Computed values

MnNb3Ta2 (space group No. 166) by MACE-MPA-0 (machine-learned potential) (remark: without LO-TO splitting) → highest phonon wavenumber at q = 0 (without LO–TO splitting) 304 1/cm